First-principles data

compound  symmetry  system  method  remark  highest zone-center phonon [cm⁻¹]
InHf2N  #194  biaxial ε_∥ = +1%, (11-20) plane  DFT (PBEsol)  without LO-TO splitting  542
CaS3  Aea2  -0.75% biaxial strain in the (001) plane  DFT (PBEsol)  without LO-TO splitting  479
AlP  #136  biaxially strained by +3% in the (100) plane, cell otherwise fixed  DFT (r2SCAN)  without LO-TO splitting  426
CuAgSb  #216  -  DFT (PBEsol)  without LO-TO splitting  173
1T-HfSe2  -  [11-20] axis strained uniaxially by -1%  rev-vdW-DF2  without LO-TO splitting  217
In2GaAuO6  P-1  -  DFT (PBEsol)  without LO-TO splitting  665
Mo3TaNb2  #35  -  DFT (PBEsol)  without LO-TO splitting  258
PdGaSn  F-43m  on the lattice of PdAlSn  DFT (PBEsol)  without LO-TO splitting  174
Ti2WTaC4  #25  -  PET-OMat-S (machine-learned potential)  without LO-TO splitting  700
CrMoN  #129  at the lattice parameters of NbCrN  hybrid DFT (HSE06)  without LO-TO splitting  547
Al3CuBa  #107  -  PET-OMat-S (machine-learned potential)  without LO-TO splitting  262
TlMgLiF4  #107  -  DFT (PBEsol)  without LO-TO splitting  529
Ge3Si5  R3m  +0.8% uniaxial strain along [0001]  HSE12s  without LO-TO splitting  507
PtPdFe2Mn2  #10  at the lattice parameters of Mn2Fe2PdNi  MACE-MPA-0 (machine-learned potential)  without LO-TO splitting  295
V3Se2  #139  -  HSE06+D3(BJ)  without LO-TO splitting  406
AgSrO2  #123  -  PET-OMAD-S (machine-learned potential)  without LO-TO splitting  563